First-principles data

DFT (PBEsol) run on CsF₄Sb in C2, #5 finished: Debye temperature ΘD from the average sound velocity = 130.1 K
HSE06 hybrid DFT run on Sc3S2 in R-3c, (0001) surface, 5.8 Å film finished: calculated bandgap = 0.00 eV
DFT (PBEsol) run on Cu₃Mn₃Se₈ in R3̄m, #166 finished: average DOS within approximately ±0.4 eV of the Fermi level = 0.571 states/eV per atom, spin polarization near EF = -10.22 %, maximum local spin moment = 2.599 Bohr magnetons
r2SCAN meta-GGA run on MnS₄Se₂Ta₂ in P3m1, #156, vanadium-on-Ta substitution (site 1 of 2), 1 in 8 (remark: not the ground state; doubtful: it includes the strain energy of another functional's geometry) finished: ΔE_sub = 0.42 eV
DFT (PBEsol) run on NbPd9Al2 in P4/mmm, neutral Nb vacancy, 48-atom cell (remark: doubtful: the cells may differ in a second way, such as a distortion that only some of them made, so their differences needn't come from the stated change) finished: average DOS within approximately ±0.4 eV of the Fermi level = 0.577 states/eV per atom
SevenNet-0 (machine-learned potential) run on La4Fe4Si3Ge5 in Cm finished: B0 = 87 GPa
DFT (PBEsol) run on Al₃AuGa₃La in P4mm, #99 finished: average DOS within approximately ±0.4 eV of the Fermi level = 0.266 states/eV per atom, alloy formation enthalpy from the P4/mmm parent compounds LaAuGa₆ and LaAuAl₆ = -18.13 meV/atom
HSE06 hybrid DFT run on BeCd₃Se₄ in P4̄3m, #215 finished: formation energy per atom = -0.76 eV atom⁻¹
r²SCAN+D4 run on Br₃Cu₂HgI in Cm, #8, neutral Br-on-I antisite defect, 35-atom cell, from the pure elements (remark: doubtful: it includes the strain energy of another functional's geometry) finished: formation energy = -0.13 eV
optB86b-vdW run on CoHfSi₂Zr in I4̄m2, #119 finished: average DOS within approximately ±0.2 eV of the Fermi level = 0.819 states/eV per atom, spin polarization near EF = 29.70 %, maximum local spin moment = 0.743 Bohr magnetons
HISS run on (1 1 0) O₂RbSc surface in I4̄2d, #122, 4.2 Å film finished: ionization potential = 5.62 eV
r2SCAN meta-GGA run on CoLi₉Mg₂O₃ in P3̄m1, #164 finished: theoretical density = 1.860 g/cm3, average nearest-neighbour interatomic distance = 2.148 angstrom, cell parameter a = 5.753 angstrom, unit-cell edge length c = 6.791 angstrom, average distance from Mg to its 12 nearest neighbors = 2.892 angstrom, average distance from Co to its 12 nearest neighbors = 2.766 angstrom
r2SCAN meta-GGA run on NiPd₂Sn in P4/mmm, #123 finished: calculated bandgap = 0.00 eV
r2SCAN meta-GGA run on (112̄0) Cu₃Ga₂Hf₂Ni surface in P3m1, #156, 10.3 Å film finished: average DOS within approximately ±0.2 eV of the Fermi level = 0.572 states/eV per atom
r2SCAN meta-GGA run on Cu2TeSe3 in Cc finished: directional harmonic mean hole mass ⟨1/mh*⟩⁻¹ = 0.839 m_e
BEEF-vdW run on Mg₂PdPt₃Zr₂ in Imm2, #44 finished: average DOS within approximately ±0.4 eV of the Fermi level = 0.584 states/eV per atom, alloy formation enthalpy from the P63/mmc parent compounds MgZrPd₂ and MgZrPt₂ = -9.648 meV/atom